DFT results

We ran BLYP on the (001) surface of V5Ru2 (space group C2/m, no. 12) (13.1-Å-thick slab) and found that its work function is 2.94 eV. We ran r2SCAN on the (010) surface of Au3InSbBi (space group P21/m) (6.1 Å film) and found that its work function is 4.47 eV. When a thin (100)-oriented layer of ScNi2B2C (slab thickness of about 8 Å, indexed in the ordered cell, Ni atoms nearest the surface replaced with Cu) is calculated with HSE06 (remark: doubtful), the work function is 4.57 eV. When the (100) surface of VNi (space group P4/nmm, no. 129) (8.8-Å-thick slab) is calculated with MVS, the work function is 4.16 eV. We ran PBEsol on the (100) surface of HfNi2Si2 (space group P4/nmm) (5.5 Å film) and found that its work function is 4.66 eV. We ran PBEsol on the (110) surface of Zr4CrZn3 (space group P4/mmm, no. 123) (6.9-Å-thick slab) and found that its work function is 4.11 eV. We ran PBEsol+SOC on the (100) surface of ZrMoO4 (space group Cmmm, no. 65) (6.7-Å-thick slab) and found that its work function is 4.67 eV. We ran HSE06 on the (100) surface of KAgF3 (space group Pnma, no. 62) (9.2-Å-thick slab) and found that its work function is 6.54 eV.